First-principles data

Formula & Method & Remark & E$_b$(solute–vacancy) [eV] & Solute-induced relaxation volume [Å^3] & Overall activation energy for diffusion of solute atoms [eV] & Base-10 logarithm of the solute diffusivity D in cm²/s \\
\hline
dilute Sb in Cu (400 °C, −0.5 GPa) & LDA & positive pressure is hydrostatic tension & 0.600 & 11.0 & 1.69 & -14.65 \\